Calculated properties

| formula | theory | remark | n-type Schottky barrier height [eV] | p-type Schottky barrier height [eV] |
|---|---|---|---|---|
| C2/m Ni3Sn4(001) on P42/nmc HfO2(100) | r2SCAN+rVV10 with HSE06 band edges | this method failed a lab check: a barrier's change between two metals on one substrate | 2.58 | 3.72 |